compound & case & functional & remark & bond length F-Mo [Å] & shortest bond length F-Hf (to the surface) [Å] & longest bond length F-Hf (to the surface) [Å] & height above the adsorbate-free surface's top heavy atom [Å] \\
\hline
clean (001)-oriented monoclinic HfO$_{2}$ surface & F atom (bonded to Mo, and to 2 Hf of the surface) of intact adsorbed MoF6, 0.95 nm⁻² coverage & r²SCAN+rVV10 & the surface is metastable, as it has a lower form; partly dissociated, with a bond stretched by over 18%; at best metastable, as a reacted form is lower; a bond of the surface opens & 2.21 & 2.23 & 2.49 & 0.5 \\